triclinic potassium lithium neptunium bromide KLiNp₂Br₈ in P1̄ / HSE06 hybrid DFT / calculated band gap: 3.18 eV
RbPd2S3 in R-3m / r2SCAN shifted to the HSE06 gap / calculated onset above band gap: 0.03 eV / onset of direct absorption at 10 per μm: 2.07 eV / direct absorption at 589 nm: 15 per μm / efficiency of an ideal solar cell 0.5 μm thick by direct absorption: 25.1 %
rhombohedral thallium magnesium indium bromide Tl₃MgIn₃Br₈ in R3̄m / r2SCAN+rVV10 / nearest neighbours (Mg–Br): 2.72 Å / nearest neighbours (In–Br): 3.24 Å / nearest neighbours (Tl–Br): 3.27 Å
tetragonal Zr-Pd-Ag compound Zr₃Pd₁₂Ag in P4/mmm / r2SCAN meta-GGA / interband ε2 (0.5 eV): 28 / interband ε2 (0.75 eV): 27 / interband ε2 (1 eV): 13 / interband ε2 (1.25 eV): 9.5 / interband ε2 (1.5 eV): 17 / interband ε2 (2 eV): 41
trigonal barium strontium zinc germanide BaSrZn₂Ge₂ in P3̄m1 / r2SCAN meta-GGA / resistivity times mean free path along worst axis: 183 ×10⁻¹⁶ Ω m²
orthorhombic Fe-Rh-Al compound FeRh₂Al₈ in Immm / r2SCAN meta-GGA (remark: metallic, and in good metals electrons carry most of the heat) / bulk over shear modulus: 1.69 / longitudinal sound speed: 7.01 km/s / transverse sound speed: 4.03 km/s / mean sound speed: 4.48 km/s / Debye temperature: 546 K / minimum lattice thermal conductivity: 1.4 W/(m K)
trigonal potassium calcium neodymium chloride KCaNdCl₆ in P3̄1c / r2SCAN+rVV10 shifted to the HSE06 gap (remark: 4f levels left out) / onset of direct absorption at 1 per μm: 6.52 eV / calculated onset above band gap: 0.10 eV / onset of direct absorption at 10 per μm: 6.63 eV / direct absorption at 589 nm: 0.00 per μm / efficiency of an ideal solar cell 0.5 μm thick by direct absorption: 0.0 %
monoclinic rubidium lead tin bromide RbPbSnBr₅ in C2/c / r2SCAN+rVV10 / field gradient Vzz (Rb): 2.95 ×10²¹ V/m² / field gradient's asymmetry (Rb): 0.04 / quadrupole coupling size (Rb): 9.53 MHz / highest NQR line (Rb): 4.77 MHz / field gradient Vzz (Pb): 14.1 ×10²¹ V/m² / field gradient's asymmetry (Pb): 0.41
Sc2C in P-31m / r2SCAN meta-GGA / magnetic moment: 0.03 μB per atom
orthorhombic strontium thulium oxide SrTm₂O₄ in Pnma / r2SCAN meta-GGA (remark: 4f levels left out) / gap slope with pressure: -2.8 meV/GPa / calculated gap slope with log volume: 0.37 eV / calculated least direct gap slope with log volume: 0.37 eV / hydrostatic bulk modulus: 133 GPa
Mg6Pd3Ga in Cmc21 / r2SCAN meta-GGA / field gradient Vzz (Ga): -4.46 ×10²¹ V/m² / field gradient's asymmetry (Ga): 0.13 / quadrupole coupling size (Ga): 18.4 MHz / highest NQR line (Ga): 9.24 MHz
EuHf(BO3)2 in R-3, 151Eu Mössbauer spectrum / r2SCAN meta-GGA / isomer shift against EuF3 (Eu): -14.5 mm/s / quadrupole coupling (Eu): -5.16 mm/s / field gradient Vzz (Eu): -4.11 ×10²¹ V/m² / field gradient's asymmetry (Eu): 0.00
BaAg2GeAs in I4mm / r2SCAN meta-GGA / mean Bader charge (Ba): 1.31 e / mean Bader charge (Ag): -0.12 e / mean Bader charge (Ge): -0.25 e / mean Bader charge (As): -0.82 e
monoclinic Y-Fe compound Y₅Fe in C2/m / r2SCAN meta-GGA (remark: metallic, and in good metals electrons carry most of the heat) / bulk over shear modulus: 1.61 / longitudinal sound speed: 4.10 km/s / transverse sound speed: 2.39 km/s / mean sound speed: 2.65 km/s / Debye temperature: 256 K / minimum lattice thermal conductivity: 0.52 W/(m K)
Zr6MnS2 in P-62m / r2SCAN meta-GGA / magnetic moment: 0.00 μB per atom
cubic Ta-W-Cr compound TaWCr₄ in F4̄3m / r2SCAN meta-GGA / cohesive energy with spin-orbit coupling: 4.68 eV/atom
MgI2·H2O in Pnma / r2SCAN+rVV10 / electrons per atom (filled shells, O 2p): 5.1 / band centre from the valence band top (filled shells, O 2p): -5.53 eV / electrons per atom (filled shells, H 1s): 0.4 / band centre from the valence band top (filled shells, H 1s): -8.28 eV / electrons per atom (filled shells, I 5p): 5.7 / band centre from the valence band top (filled shells, I 5p): -1.23 eV
monoclinic HgH₂S in C2/m / r2SCAN+rVV10 / mean Bader charge (Hg): 0.01 e / mean Bader charge (H): 0.01 e / mean Bader charge (S): -0.03 e
monoclinic La₄GeBiSe₂ in P2/m / r2SCAN+rVV10 / mean Bader basin volume (La): 24.1 Å³ / mean Bader basin volume (Ge): 37.8 Å³ / mean Bader basin volume (Bi): 43.1 Å³ / mean Bader basin volume (Se): 35.3 Å³
cubic francium ruthenium bromide Fr₂RuBr₆ in Fm3̄m / r2SCAN+rVV10 / site moments (Ru): 1.42 μB / site moments (Br): 0.04 μB
hexagonal Gd-Mg-Hg-Ga compound Gd₃Mg₃HgGa₂ in P6̄2m / r2SCAN meta-GGA / quadrupole coupling size (Mg): 0.210 MHz / highest NQR line (Mg): 0.063 MHz / field gradient Vzz (Ga): -3.91 ×10²¹ V/m² / field gradient's asymmetry (Ga): 0.08 / quadrupole coupling size (Ga): 16.2 MHz / highest NQR line (Ga): 8.08 MHz
orthorhombic lanthanum zinc zirconium nitride LaZnZr₂N₄ in Cmcm / r2SCAN meta-GGA / mean Bader basin volume (La): 18.1 Å³ / mean Bader basin volume (Zn): 9.3 Å³ / mean Bader basin volume (Zr): 11.6 Å³ / mean Bader basin volume (N): 13.6 Å³
triclinic lithium iridium oxide Li₆Ir₂O₇ in P1̄ / r2SCAN meta-GGA / volume: 9.3 Å³ per atom
orthorhombic ordered Mg₂.₅Zn₀.₅N₂ in Pmmn / r2SCAN meta-GGA / field gradient Vzz (Zn): -2.32 ×10²¹ V/m² / field gradient's asymmetry (Zn): 0.85 / quadrupole coupling size (Zn): 6.83 MHz / highest NQR line (Zn): 1.85 MHz
trigonal potassium indium vanadium chloride KInVCl₆ in P3̄1c / r2SCAN+U+rVV10 / quadrupole coupling size (In): 17.4 MHz / highest NQR line (In): 2.90 MHz / field gradient Vzz (V): 0.26 ×10²¹ V/m² / field gradient's asymmetry (V): 0.06 / quadrupole coupling size (V): 0.321 MHz / highest NQR line (V): 0.069 MHz
tetragonal Cr-Pt-Zn compound CrPt₆Zn in P4/mmm / r2SCAN meta-GGA / largest spin moment within a sphere: 3.02 μB
rhombohedral thallium holmium protactinium sulfide Tl₃Ho₃PaS₈ in R3̄m / r2SCAN+rVV10 / volume: 27.3 Å³ per atom
rhombohedral rubidium dysprosium hafnium sulfide Rb₃Dy₃HfS₈ in R3̄m / r2SCAN+rVV10 (remark: 4f levels left out) / energy above hull: 3 meV/atom / density: 4.71 g/cm³
orthorhombic cesium protactinium sulfide CsPa₂S₅ in Immm / r2SCAN+rVV10 / electrons per atom (filled shells, Cs 5p): 6.0 / band centre from the Fermi level (filled shells, Cs 5p): -8.88 eV / electrons per atom (filled shells, Pa 6d): 2.6 / electrons per atom (filled shells, Pa 5f): 1.7 / band centre from the Fermi level (filled shells, Pa 5f): -2.16 eV / electrons per atom (filled shells, S 3p): 4.4
orthorhombic TcC₅O₅Br in Pnma / r2SCAN+rVV10 / calculated least direct gap: 2.96 eV
C17H14Cl2O4 in P-1 / r2SCAN+rVV10 / electron mass (at 20° from a): 2.8 m_e / electron mass (at 15° from b): 9.5 m_e
Y2Zn16In in R3m / r2SCAN meta-GGA / mean Bader basin volume (Y): 16.5 Å³ / mean Bader basin volume (Zn): 15.5 Å³ / mean Bader basin volume (In): 20.6 Å³